Calculated properties

Compound, System, Method, Remark, "Segregation energy at the most stable site, relative to a substitutional site in bulk Mo (negative = favorable segregation) [eV]"
Si at the Σ7 (321)/[-111] symmetric tilt GB in bcc Mo, A = 0.93 nm² per solute, DFT (PBEsol), the same calculation in r2SCAN missed its lab check, -0.92